DFT results

LDA on PBEsol geometries run on Re₂Al (I4/mmm, tetragonal), chemical (antisite) disorder, chemical long-range order 0.74 on a scale from 0 for random to 1 for ordered (remark: a cell changed shape, which a film might not allow) finished: DOS at EF = 0.49 states/(eV atom), energy per atom relative to the perfect crystal = 0.144 eV/atom